- Co2IrRu2 [Cm]: r²SCAN magnetization M 0.9 μB per atom
- wurtzite MnTe, (11-20) surface plane, thickness t = 6.6 Å: HSE (remark: not the ground state) magnetization M 2.5 μB per atom
- Heusler Cu2InNd: GGA-PBEsol magnetization M 0.8 μB per atom
- NiPt3, (100)-oriented film, roughly 8 Å in thickness, outermost Ni sites occupied by Co: r²SCAN magnetization M 0.6 μB per atom
- FePtCu2 [I-4m2], (100) surface, 5.5 Å film: GGA-PBEsol magnetization M 0.8 μB per atom
- Fe5Ni7 [C2/m], (100) surface, 10.5 Å film: HSE (remark: doubtful: the cells may be in different spin or electronic states, so their differences needn't come from the stated change) magnetization M 1.8 μB per atom
- CoCu8 [I4/mmm], (1 1 0) surface plane, thickness t = 10.6 Å: GGA-PBEsol magnetization M 0.1 μB per atom
- Cu10MoV [C2/m]: LDA magnetization M 0.1 μB per atom